orthorhombic Li-Bi compound Li3Bi in No. 71 by DFT (LDA) -> mean atomic volume 18 Å3/atom